DFT results

[TASK] interstitial H near the Al₂O₃–GaAs(001) interface (As-terminated GaAs), 3.5 Å into the amorphous Al2O3 from interface 2, the lower As-terminated (001) face of GaAs against Al2O3, bonded to 1 O at charge +1, bonded to 1 Al at charge -1 (remark: one site in one model; one charge is only metastable; its depth differs with its charge; the same calculation in HSE06 missed its lab check): E_t − E_v (+1/-1), GaAs = -0.19 eV
[HISS] oxygen vacancy near the interface of (110)-oriented GaAs with HfO₂, 0.8 Å into the amorphous HfO2 from interface 1, the upper (110) face of GaAs against HfO2, at a site bonded to 1 Ga + 2 Hf (remark: one site in one model; the glass itself may hold the carrier; not converged with the cell's size; the same calculation in HSE06 missed its lab check): E_t − E_v (0/-2), GaAs = 1.33 eV